Calculated properties

formula, symmetry, case, functional, remark, result
hexagonal CsMo20P16Sb8, P-6m2, -, r²SCAN+rVV10, -, ρ_calc 6.82 g cm⁻³; energy relative to the most stable decomposition products 39 meV per atom; cohesive energy 4.95 eV/atom; D(E_F) 0.53 per eV per atom
Hf5Ge4, P41212, (110) surface, the study of adsorption in HSE06+D4 (starting from r²SCAN's structures), -, HSE06+D4 adsorption energy of hydrogen -1.52 eV; HSE06+D4 adsorption energy of nitrogen -3.19 eV; HSE06-D4 adsorption energy of H relative to that of N 1.66 eV
PbMgTeO6, P42nm, -, HSE06, -, computed band gap E_g 1.99 eV
orthorhombic Al3AsSe3, Cmc2_1, silicon-on-aluminum substitution, "r²SCAN+rVV10, against HSE06's band edges", -, donor ionization energy ΔE_D from the conduction band edge 0.82 eV; depth of the deepest CTL from the closest band edge 0.82 eV
NaPO3, I41/a, -, HSE06, -, computed lowest direct bandgap 7.31 eV
NaSc7Ta4WC9F6, P1, -, r2SCAN, -, incompressibility 90 GPa
trigonal GeLi2O4Sr, P3_121, -, HSE06, -, computed lowest direct bandgap 5.79 eV
(01-15) rhombohedral F8S surface, R-3, -, r²SCAN+rVV10, perhaps lowered by a distortion, surface energy σ 0.08 J m-2